DFT results

* bare InP(110), band of the Mo-P stretch of P bonded to three In and Mo (mixed with the motion of the slab's own bonds; one mode per cell) at the reacting site after the step MoO2Cl2 → MoO2Cl* + Cl*, 1.5 nm² cell: rev-vdW-DF2 (remark: not checked against measurements; the product may have lower forms) out-of-plane IR intensity per cell 4.7 km/mol
* the aqueous cleavage of the Sn-O bond of SnF3-OSi(OH)3 (a cluster model of a silicate of Sn) by HCl, 3 further explicit waters, etchant at 1 mol/L, its parts already together, a path on which the metal first binds the new group: ωB97M-V/SMD//B3LYP-D4 (remark: this method missed its lab check; the change with temperature is unreliable; the metal has fewer neighbors than in many solids, so may react far more easily than its film; the metal may hold too few waters; ωB97M-V's barriers on metals are below measured ones; forms with a further bridge, which can be much lower, were left out) largest free energy barrier at 80 °C measured from the reactants or any preceding minimum 41.7 kJ mol⁻¹, log10 of the reaction rate per bond in 1/s from the Eyring equation at 80 °C with the preassociated etchant complex at 1 M 6.7
* amorphous indium gallium oxide with an atomic In:Ga ratio of 1:2, O atom (neighbours Ga at 1.84 Å (which has 5 O), In at 2.16 Å (6 O), In at 2.30 Å (6 O)), pristine, quenched model 4, 1 eV broadening, energies calibrated against the measured ZnO peak: r²SCAN with half a core hole (remark: not checked against measurements; a learned potential made the glass) O K-edge XANES peak height (absolute cross section, peak 1 of 4) 0.95 Mb, absolute height of the 2nd of 4 peaks in the oxygen K-edge absorption spectrum 0.84 Mb, O K-edge XANES peak cross-section (peak 3 of 4) 1.09 Mb, O K-edge NEXAFS peak height (absolute cross section, 4th of 4 peaks) 0.82 Mb
* the reaction CHNH2* → CHNH* + H* on Al-terminated NiAl(100): optB88-vdW//rev-vdW-DF2 (remark: the same calculation in rev-vdW-DF2 missed its lab check) activation energy (E_a) relative to the adsorbed reactant state 0.86 eV
* initially clean Ag(111) after adsorption of 3.5 Br atoms per nm², removal of one surface atom as AgBr(g), periodic surface cell, 0.86 nm² in area: RPBE//r²SCAN+rVV10 (remark: not checked against measurements; an upper bound) removal energy of the most easily removed site found, with surface species providing any ligands 1.89 eV
* a regular Si-O bond near the interface of SiO2 on the polar faces of GaN, 1.3 Å into the amorphous SiO2 from interface 1, the Ga face, (0001), of GaN against SiO2, total charge 0, reaction: Si-O + NH3 → Si-NH2 + H-O: HISS (remark: one path at one site in one model; the molecule starts bonded to another atom; not checked against measurements) energy of the initial state with respect to the neutral site plus free NH3 -1.52 eV
* a 4-atom Zn cluster on a free monolayer of MoS2, with one top S in 16 missing, lowest form found, unreacted with the surface: rev-vdW-DF2 (remark: the same calculation in r2SCAN+rVV10 missed its lab check; a cluster changed between flat and heaped in this method; the flat form isn't level) energy per atom relative to the bulk metal 0.52 eV, cohesive energy per atom of the adsorbed cluster, including its bonding to the surface, vs. free atoms (positive = bound) 0.58 eV
* amorphous Si3N4 with 4.3 NH2 and 4.3 NH per nm², etch step (*N)2SiF2 + HF(g) + NH3(g) → (*N)SiF3 + *NH + NH3(g) (HF breaking the Si-N back bond, with NH3 as the proton's relay; once the site has reacted with 1 HF), at the Si that starts bonded to F at 1.59, F at 1.61, N at 1.73 and N at 1.75 Å, whose 1.75 Å bond breaks, 1.16 nm² cell: rev-vdW-DF2//r²SCAN+rVV10 (remark: r2SCAN+rVV10 missed its lab check on barriers; a lower path may exist; a proton is already shared or passed in the adsorbed state; its edge-sharing tetrahedra may be unusually reactive; one patch of a glass that a learned potential made; one site of one small amorphous model; the surface is metastable, as it has a lower form) reaction barrier measured from the adsorbed initial state 1.31 eV
* gas-phase dissociation TiPh(OMe)3 → Ti(OMe)3 + Ph: PBE0-D3(BJ)//ωB97X-D3(BJ) (remark: not checked against measurements) BDE at 0 K 2.77 eV
* hydroxylated m-HfO2(-111) with 2.3 terminal and 2.3 bridging OH groups per nm², band of the S-O stretch of O bonded to S (one mode per cell) at the reacting site after the step OH* + MeSO3H → O3SMe* + H2O, computational cell 1.3 nm² in area: r²SCAN+rVV10 (remark: not checked against measurements; the product may have lower forms) out-of-plane IR intensity per cell 30 km/mol
* a-Ga2O3, Ga atom (bonded to 5 O at 1.87 to 1.99 Å), quenched, defect-free, sample ID 5: HSE06 on r²SCAN geometries (remark: such values missed their lab check; a learned potential made the glass) ⁷¹Ga QCC (C_Q) -8.0 MHz
* cobalt monosilicide in P2_13, cubic, freestanding 0.76 nm (111) film, 12 atomic layers, unlike faces with the top one Co-terminated and cut 0.71 Å above the next Si layer, with 3 O atoms/nm² adsorbed in an ordered layer on the top face, in a competing spin state with moments of up to 0.3 μB that sum to 1.05 μB: PBEsol on rescaled r²SCAN geometries (remark: functionals differ widely on its moments) total energy per 25-atom cell referenced to the spin configuration whose moments reach 0.29 μB and add up to 1.53 μB -0.001 eV
* inward migration of atomic boron at the (100) surface of iridium, 1.7 B/nm², most stable site at depth ≤ 2.15 Å → most stable site at 2.15–4.3 Å depth: RPBE on rescaled rev-vdW-DF2 geometries (remark: not checked against measurements; the real surface reconstructs, unlike this one; a host atom moved far off its site; the saddle leads to a state with a displaced host atom; not the effective barrier, as the route passes a lower minimum that would trap the atom) transition-state energy relative to the initial state, excluding zero-point energy 1.50 eV
* H-decorated Σ3(112)/[1-10] STGB in fcc-Al, interstitial site, solute coverage 5.12 atoms/nm²: PBEsol + Landauer transport (remark: the same calculation in r2SCAN missed its lab check on pure metals' clean boundaries; the solute changed the boundary's structure; may not be converged) ΔRA relative to the clean boundary 0.077 fΩ m², specific resistance 0.373 fΩ m², mean electron reflectance 35.8 %, Landauer conductance per unit area 0.9596 ×10¹⁵ S/m²
* clean W(110) + 14.2 Cl/nm², recoil ejection of Cl from the surface, topmost Cl, bonded to 1 surface W atom, initial velocity along the outward normal, 0.85 nm² supercell, T = 0 K: r²SCAN molecular dynamics (remark: this method missed its lab check on differences between elements' cohesive energies) threshold recoil energy 4.52 eV, recoil threshold energy normalised by the frozen-atom removal energy 1.13
* amorphous In-Ga-Zn-O (In:Ga:Zn = 1:4:1), Ga atom (bonded to 4 O; 3.74 Å from the defect) at an O vacancy holding one H (charge +1; as H on metal; the missing O was bonded to 1 In, 1 Ga and 1 Zn; nearest metals Ga at 1.9 Å, In at 2.2 Å, Zn at 2.2 Å, Ga at 3.4 Å and Ga at 3.6 Å): HSE06 on r²SCAN geometries (remark: such values missed their lab check; a learned potential made the glass) ⁷¹Ga QCC (C_Q) -12.2 MHz
* the reaction SiCl2OCH3* → CH3O* + SiCl2* on Si-terminated HfSi(210) (axes b < c < a): optB88-vdW//rev-vdW-DF2 (remark: the same calculation in rev-vdW-DF2 missed its lab check) activation energy (E_a) relative to the adsorbed reactant state 0.60 eV
* the gas-phase protolysis RuHF4 + H2 → RuH2F3 + HF: transition-state theory with Eckart tunneling on PBE0-D3(BJ)//ωB97X-D3(BJ) (remark: the same calculation in ωB97M-V missed its lab check on rates; a lower saddle may exist; one step's saddle wasn't found in DFT; needs a change of spin, so may be far slower) log₁₀ k_∞(100 °C) on the quartet PES (k_∞ in cm³ molecule⁻¹ s⁻¹) -28.4, log₁₀ k_∞(200 °C) on the quartet PES (k_∞ in cm³ molecule⁻¹ s⁻¹) -25.2, log₁₀ k_∞(300 °C) on the quartet PES (k_∞ in cm³ molecule⁻¹ s⁻¹) -22.9, log₁₀ k_∞(400 °C) on the quartet PES (k_∞ in cm³ molecule⁻¹ s⁻¹) -21.2
* reaction of H3O⁺(aq) with the InP model cluster In(OH)2(H2O)-PH2 that hydrolyzes the In–P bond, 4 additional explicit water molecules, 1 M etchant, hydrolysis: LC-ωPBE-D3(BJ)/SMD//B3LYP-D4 (remark: this method missed its lab check; the change with temperature is unreliable; the metal has fewer neighbors than in many solids, so may react far more easily than its film; the metal may hold too few waters; ωB97M-V's barriers on metals are below measured ones) log₁₀(k_TST/s⁻¹) per bond (80 °C, [etchant] = 1 M) 1.2, log₁₀(k_TST/s⁻¹) per bond (160 °C, [etchant] = 1 M) 3.3
* reaction SiH3Cl* → SiH2Cl* + H* on Ni-terminated δ-Ni2Si(100) (axes b < a < c) precovered with 13.4 Si per nm², slab area 1.05 × 10⁻¹⁴ cm² per cell: rev-vdW-DF2 (remark: not checked against measurements; the surface itself rearranges) surface reaction energy ΔE, each adsorbate in its own cell -1.32 eV
* Si–C bond oxidation by H2O2 in aqueous solution for the Si(OH)F2-CH3 cluster model of low-k organosilicate glass, 1 M etchant, +3 explicit H2O, multi-step oxidation: ωB97M-V/SMD//B3LYP-D4 (remark: this method missed its lab check) free energy of the pre-reaction complex with respect to the isolated reactants at 25 °C 24.3 kJ mol⁻¹, Gibbs free energy of the intermediate (adduct) relative to the separated reactants at 25 °C 61.4 kJ mol⁻¹, G(product complex) − G(separated reactants) at 25 °C -309.5 kJ mol⁻¹
* reaction MoO(acac)2(OH)* → MoO(acac)2* + OH* on Mo(111), acac: acetylacetonate: rev-vdW-DF2 (remark: this method puts whole depositions too far uphill; close to its periodic image, so may depend on the cell's size) surface reaction energy ΔE, each adsorbate in its own cell 0.09 eV
* C2H5 adsorbed on the η2-phase CuAl (001) surface, Al/Cu-terminated, in the b < c < a cell setting, slab area 1.23 × 10⁻¹⁴ cm² per cell: optB88-vdW//rev-vdW-DF2 (remark: not checked against measurements; the surface itself rearranges; a forced packing, past saturation) integral formation energy per adsorbate at 8.9 nm⁻², CH4(g)/H2(g) references 1.43 eV
* yttrium-doped HfO2 in the polar Pca2_1 phase, Y on 6.25% of cation sites with compensating V_O on 1.56% of O sites, (001)-oriented film at -3% biaxial strain, single Hf30Y2O63 special quasirandom structure, lowest unconstrained polarization-switching path found for 32 formula units: r²SCAN+rVV10 volume per cation site (TS) 32.31 Å³, theoretical E_gap (at the transition state) 3.91 eV